compound	symmetry	case	functional	remark	result
Zn₂Ge₂AsP₃(1 0 1) slab	C2	-	DFT (r2SCAN)	-	surface energy 0.9 J/m2
Mn₄FeGe₃(112̄2) slab	P3̄1m	-	DFT (r2SCAN)	-	work function 4.3 eV
Sc₃SiSe₂	P3̄m1	spin-orbit: if heavy	DFT (r2SCAN)	-	resistivity at 300 K of a square wire 8 nm wide in r2SCAN, with any correction for spin-orbit coupling 54.3 μΩ cm
antifluorite distrontium silicide	-	temperature: 900, bands: hse06, carriers: electrons, doping: 19	strained cells' stresses (r2SCAN)	-	longitudinal modulus, as AMSET was given it 57 GPa
BeSnSb2	I-42d	-	r2SCAN+rVV10	without spin-orbit coupling	theoretical band gap 0.2 eV
TiFe7	Im-3m	-	r2SCAN+DMFT at 600 K with a fixed double counting, paramagnetic, with an assumed rate for phonons	-	resistivity at 600 K by DMFT 83 μΩ cm; paramagnet's Seebeck coefficient at 600 K by DMFT 4 μV/K
Sr₃Sn₅(2 2 1) slab	Cmcm	-	DFT (r2SCAN)	perhaps lowered by a distortion	surface energy 0.5 J/m2
AgZn₃InS₅(0 1 0) slab	P1	-	DFT (r2SCAN)	-	surface energy 0.4 J/m2
Zr₃Ag₄	I4/mmm	-	DFT (r2SCAN)	-	bulk modulus 118 GPa
Y3ZrN4	Cmmm	-	isotropic Eliashberg theory in r2SCAN	-	superconducting temperature by isotropic Eliashberg theory in r2SCAN, with any correction for spin-orbit coupling 0.2 K
Tm₃Fe₂Ge₃	Cmcm	-	DFT (r2SCAN)	4f moments left out	largest atomic moment 2.62 μB; magnetisation 0.03 T; size of the spin polarisation at Fermi level 10 %; lead of parallel spins over the best other order -60 meV per magnetic atom
KNiSbO4	C2	-	r2SCAN+U	-	volume 15 Å³/atom
HfNi2Si2	I4/mmm	-	DFT (r2SCAN)	-	net magnetic moment 0.0 μB/atom
TbHg₂	P6/mmm	-	r2SCAN+D4, with independent particles	-	film's extinction coefficient k at 365 nm 2.76; film's refractive index n at 365 nm 2.51
Tl₂HfTe₃	P2₁/m	-	Boltzmann equation in r2SCAN+rVV10	-	share of the lattice thermal conductivity that is tunnelling between modes at 300 K by the Boltzmann equation in r2SCAN 15.26 %; ratio of the best direction's lattice thermal conductivity to the worst's at 300 K by the Boltzmann equation in r2SCAN 1.98; lattice thermal conductivity in its worst direction at 300 K by the Boltzmann equation in r2SCAN 0.42 W/(m K); mean width of the phonons, as a share of their frequency, at 300 K by the Boltzmann equation in r2SCAN 3.93 %; mean lattice thermal conductivity at 300 K by the Boltzmann equation in r2SCAN 0.58 W/(m K)
In₂IrO₆	P4₂/mnm	-	DFT (r2SCAN)	-	density 7.79 g/cm³; energy above competing phases 62 meV/atom; cohesive energy 4.50 eV/atom